BeZn2S3 (space group Imm2, no. 44), external pressure of 9 GPa | r2SCAN | lattice parameter along the a axis 3.559 Å | length of lattice vector b 10.72 Å | unit cell dimension c 5.096 Å | density ρ 4.030 g cm⁻³ | average distance from each atom to its closest neighbor 2.122 Å | shortest Be–neighbor distance in the first coordination shell 2.043 Å
BaRh2GeAs (space group I4mm, no. 107) | MACE-MPA-0 (machine-learned potential) | mean atomic volume 22.1 Å3/atom